fourth transition state in the aqueous cleavage of the V-O bond of VO(OH)2-OVO(OH)2 (a cluster model of V2O5) by H2O2 (keeping its O-O bond), 3 further explicit waters, etchant at 1 mol/L, a path on which the metal first binds the new group; at this point: V-O breaks by ωB97M-V/SMD//B3LYP-D4 -> Wiberg bond order between the central V and the leaving O 0.03, IAO charge on the central V atom 1.41 e, IAO atomic charge on the departing O atom -0.74 e
HfSi2 in Cmcm, free-standing 1.09 nm thick (001) film, 6 atomic layers by PBEsol on rescaled r2SCAN geometries -> density of states at the Fermi level 0.227 states/(eV atom)
Y-doped InSb (F-43m, 4.5×10²⁰ cm⁻³, 3.12% of In sites substituted), periodically repeated neutral impurity, at the pure host's r2SCAN+rVV10 lattice constants, SOC not included by TASK on r2SCAN geometries (remark: not checked against measurements) -> center of the conduction-band Y d level relative to the valence band edge 2.10 eV, lower edge of the Y d level in the conduction band relative to the VBM 1.91 eV, energy above the valence band edge of the top of the Y d level in the conduction band 2.27 eV, fractional occupation of the Y d level in the conduction band 0.0 %, Y weight (Y d level in CB) 33 %
antiparallel bilayer HfS2 sliding from AbC AcB to AbC BaC stacking, layers pressed together at 8 GPa, registry given from bottom to top, anions as capital letters by optB86b-vdW (remark: not checked against measurements; this method probably binds layers somewhat too strongly) -> energy barrier for interlayer sliding 54.06 meV per unit cell, area-normalized sliding barrier 4.783 meV/Å^2
CH2CHCHC on Rh(100) by rev-vdW-DF2 -> closest C(ads)–Rh(surf) contact 2.05 angstrom, closest H(ads)–Rh(surf) contact 2.00 angstrom, longest C–C bond in the adsorbed species 1.48 angstrom, largest C-H bond length inside the adsorbate 1.14 angstrom
bilayer of BiTeBr (Te-Bi-Br from the bottom) sliding from AbC AcB to AbC BaC stacking, stacking sequence read from the bottom up, capital letters denote anions by LDA (remark: not checked against measurements) -> fixed lattice constant (a = a_monolayer) 4.211 angstrom, change in the potential step ΔV = V(vacuum above) − V(vacuum below) -19.8 mV, out-of-plane 2D switchable polarisation (magnitude of ΔPz/2) 0.088 pC/m, sliding barrier out of AbC BaC stacking 26.41 meV per unit cell, sliding barrier per unit area out of AbC BaC stacking 1.720 meV/Å^2, sliding barrier out of AbC AcB stacking 18.59 meV per unit cell
a-InZnO (In:Zn = 5:1), In atom (neighbours O at 2.10, 2.15, 2.21 and 2.25 Å; H at 1.83 Å; nearest metal In at 3.53 Å; 1.83 Å from the defect) at an O vacancy holding two H (charge 0; as two H on metals; the missing O was bonded to 3 In; nearest metals In at 2.0 Å, In at 2.1 Å, In at 2.2 Å, In at 3.3 Å and Zn at 3.3 Å) by r2SCAN (remark: not checked against measurements; a learned potential made the glass; with the core hole its sign may differ) -> initial-state ΔBE(In 1s) vs. the In mean in the defect-free film 0.30 eV, initial-state In 1s core-level shift (CLS) from the same atom's binding energy in the pristine structure -0.06 eV
bixbyite In2O3 in Ia-3, Rh on In's site, on the In site with 6 O neighbours at a mean 2.18 Å, net spin 2 μB at charge +2 and 1 μB at charge +1 by DD-r2SCAN + one-dimensional multiphonon theory with HSE06 coupling (remark: the carrier changes its orbital on the way; other routes probably dominate; such values missed their lab check badly, and real capture can be far faster) -> electron capture cross-section σn at 300 K via direct multiphonon emission, defect charge q = +2 before capture 5.1e-23 cm²
transition state of the gas-phase silylation Co(acac)2 + SiH2Cl2 → Co(SiHCl2)(acac) + Hacac, quartet path; Hacac: acetylacetone (enol), acac: acetylacetonate by ωB97X-D3(BJ) -> Co-O distance (breaking bond) 1.96 angstrom, Mayer bond order of the breaking Co–O bond 0.62, H-Si distance (breaking bond) 1.84 angstrom, Mayer bond order of the breaking H–Si bond 0.39, forming Co–Si bond length 2.54 angstrom, Mayer bond order (MBO) of the Co–Si bond being formed 0.52
vacant Si site near the boundary between Al2O3 and a Si(001) substrate, interface 1, upper Si (001) face/Al2O3, 8.6 Å on the Si side, 4 Si coordination at the site, EF = EV of Si, vs. Si by HISS (remark: one site in one model; the defect moves or rebonds away from this site; not checked against measurements) -> E_f (q = -1) 5.50 eV
a-InZnO (In:Zn = 1:5), H atom (of a hydroxyl; nearest O at 0.993 and 1.67 Å; its O has Zn at 1.97 Å (which has 4 O), Zn at 2.09 Å (4 O), Zn at 2.22 Å (5 O)) at interstitial H (charge +1; as a hydroxyl; nearest metals Zn at 2.3 Å, Zn at 2.4 Å, Zn at 2.5 Å, Zn at 2.5 Å and Zn at 2.8 Å) by LAK on r2SCAN geometries (remark: such values missed their lab check, which had only other elements; a learned potential made the glass) -> ²H QCC (C_Q) 0.206 MHz, electric field gradient asymmetry parameter 0.06
cubic yttrium(III) oxide, bismuth substituting for yttrium, Y sublattice position coordinated by 6 O atoms, mean separation 2.28 Å, total spin magnetization 1 μB (charge state -1), 0 μB (charge state -2), metastable state of the -1 defect by r2SCAN (remark: one charge is never the lowest (negative U); such values missed their lab check) -> lattice relaxation energy in charge state -1, starting from the relaxed structure of charge state -2 1.06 eV, SHR in charge state -1, from the geometry of charge state -2 43, effective phonon energy ħΩ in charge state -1, along the -1/-2 configuration coordinate 20 meV, lattice relaxation energy in charge state -2, starting from the relaxed structure of charge state -1 1.14 eV, SHR in charge state -2, from the geometry of charge state -1 45, effective phonon energy ħΩ in charge state -2, along the -1/-2 configuration coordinate 21 meV
single-layer WSe2 with an amorphous Al2O3 overlayer, O atom (bonded to 2 H at 1.00 to 1.01 Å and 1 Al at 1.99 Å; 2.3 Å from the defect's centre; 1.0 Å into the amorphous Al2O3 from the interface) at an O dangling bond (backed by one Al) (charge -1; 1.4 Å into the amorphous Al2O3 from the interface) in a stack by r2SCAN ΔSCF on HSE06+D3(BJ) geometries (remark: atoms' shifts narrowly missed their lab check; one small model of the interface; includes a wider rearrangement of the stack; a bond of the stack has broken) -> oxygen 1s binding energy minus its average over the interior of the amorphous Al2O3 lacking the defect 0.51 eV
amorphous HfO2 with 6.7 F per nm², surface Hf atom (bonded to 6 O, and to F of the adsorbate; 3.7 Å below the adsorbate-free surface's top heavy atom) beside intact adsorbed MoF6, coverage 0.84 per nm² by r2SCAN ΔSCF on r2SCAN+rVV10 geometries (remark: its lab check passed, but had no case like this; one small patch, and a learned potential made the glass; the surface is metastable, as it has a lower form; its calibration, in a metal, may not carry over; a bond of the surface opens; less sure for a transition metal in a compound) -> binding energy Eb of the hafnium 4f7/2 level with respect to the vacuum level of the surface without adsorbates (calibrated to one measured line) 22.18 eV
reaction 8/3 Ni2Al3(s) + NiCp(NO)(g) → 1/3 Al2O3(s) + 19/3 NiAl(s) + AlN(s) + 15/4 C(s) + 5/4 CH4(g) by optB88-vdW//rev-vdW-DF2 (remark: this method missed its lab check, putting depositions too far uphill) -> reaction energy without zero-point or thermal corrections -10.93 eV, Gibbs free energy change at 200 °C for gaseous reactants and products each at 1 bar -10.79 eV, Gibbs free energy change at 300 °C for gaseous reactants and products each at 1 bar -10.75 eV, Gibbs free energy change at 400 °C for gaseous reactants and products each at 1 bar -10.71 eV
titanium mononitride (TiN) in No. 225, kink in the [010]-oriented step on the (100) surface, bulk-terminated, unreconstructed (13 -1 3) vicinal slab, kinks every 6.3 Å on 9.1 Å terraces, N excess of 0.5 atoms per kink over bulk plus terraces, average over 5-fold-coordinated Ti (cutoff 2.53 Å) by PBEsol -> displacement u⊥ from the bulk lattice site (normal to the vicinal plane, positive outwards) -0.14 angstrom, mean bond strain with respect to the bulk crystal -2.0 %, εd − EF (occupied states only) -3.61 eV